Simulation summary

HSE06 predicts that Cl on N's site in wurtzite AlN in P63mc (net spin 1 μB at charge +1 and 0 μB at charge 0, in a metastable form at charge 0) (remark: such values missed their lab check) has a reorganization energy in charge state +1, from the optimized geometry of charge state 0 of 1.15 eV, a Huang–Rhys factor S for relaxation in charge state +1 from the geometry of charge state 0 of 18, an effective phonon frequency ħΩ for charge state +1 in the +1/0 configuration coordinate diagram of 58 meV, a reorganization energy in charge state 0, from the optimized geometry of charge state +1 of 0.87 eV, a Huang–Rhys factor S for relaxation in charge state 0 from the geometry of charge state +1 of 13 and an effective phonon frequency ħΩ for charge state 0 in the +1/0 configuration coordinate diagram of 60 meV. PBEsol ΔSCF on HSE06 geometries predicts that a Hf atom (bonded to 6 O at 1.96 to 2.15 Å; 5.2 Å from the defect's centre; 1.3 Å into the amorphous HfO2 from the SiO2/HfO2 interface nearest the channel's lower face) at interstitial H (charge +1; 0.2 Å into the amorphous SiO2 from the SiO2/HfO2 interface nearest the channel's lower face) in a stack of HfO$_2$-on-SiO$_2$ dielectric stack on the (110) surface of silicon (remark: atoms' shifts narrowly missed their lab check; one small model of the interface; a final state kept from drawing electrons into an empty level; the frozen core made Hf's shifts 21% too large in test molecules) has a Hf 4f XPS peak shift toward higher binding energy from the average position inside the amorphous HfO$_2$ before the defect is introduced of 0.07 eV, a Hf 4f binding energy shift due to initial-state effects, relative to the line averaged over the interior of the amorphous HfO$_2$ before the defect is introduced of -0.05 eV and a total minus initial-state Hf 4f BE shift, both measured from the mean line inside the amorphous HfO$_2$ with the defect absent of 0.12 eV. LAK on r2SCAN geometries predicts that an O atom (bonded to 3 Ga; 3.31 Å from the defect) at an O vacancy (charge +2; the missing O was bonded to 3 Ga; nearest metals Ga at 2.2 Å, Ga at 2.6 Å, Ga at 2.9 Å, Ga at 3.1 Å and Ga at 3.1 Å) in amorphous In-Ga oxide (In:Ga = 1:5) (remark: such values missed their lab check; a learned potential made the glass) has a ¹⁷O quadrupole coupling C_Q (eQV_zz/h) of 4.82 MHz. CCSD(T)//ωB97X-D3(BJ) predicts that the gas-phase ion-pair formation e⁻ + GeMe(OMe)2 → Ge(OMe)2⁺ (rearranged) + CH3⁻ + e⁻ (remark: not checked against measurements) has a thermodynamic threshold (T = 0 K) of 9.92 eV. r2SCAN molecular dynamics predicts that the recoil ejection of Mg from the surface of initially bare MgO(100) surface with O replaced by 2 F (5.7 per nm²) (outward normal kick, Mg site with 1 Mg-O and 4 Mg-F bonds to the surface, 0.16 Å down from the uppermost atom, 1.41 nm² surface cell at 0 K) (remark: not checked against measurements) has a critical recoil energy of 13.1 eV and a ratio of threshold recoil energy to frozen-atom removal energy of 1.10. rev-vdW-DF2 gives the reaction N2H4* → NH2NH* + H* on Rh(111) precovered with 2.5 Me-amd per nm² (1.57 nm² cell, Me-amd: N,N'-dimethylacetamidinate) (remark: this method missed its lab check on clean surfaces' barriers) an activation energy from the adsorbed reactant of 0.78 eV and an E$_a$,rev (from separately adsorbed products) of 1.18 eV. RPBE on r2SCAN+rVV10 geometries gives one Fe atom on free-standing monolayer 1H-WS2 with O in place of one S of the upper face (remark: the same calculation in r2SCAN+rVV10 missed its lab check; the path crosses beside the opening) an energy at the penetration transition state, referenced to the free atom of 1.60 eV and a relative energy of the pass-through transition state (zero: adatom on pristine sheet) of 2.82 eV. harmonic transition-state theory on rev-vdW-DF2 predicts that the reaction IrCp(CO)2* → IrCp(CO)* + CO* on Ir(111) precovered with 3.7 NH per nm² (1.61 nm² cell) (remark: this method missed its lab check on clean surfaces' barriers; the layer has a lower arrangement that the search missed; the search may have missed a lower arrangement of the layer; may be too fast, as any rise to the separated fragments isn't counted) has a log10(s$_r$) at 300 °C, with s$_r$ the reactive sticking coefficient without blocking by the layer of 0.0.